triclinic Ge3STe2 (P1) by r²SCAN -> computed maximum gap around the Fermi energy 0.488 eV, computed ε(lowest unoccupied) − ε(highest occupied) 0.488 eV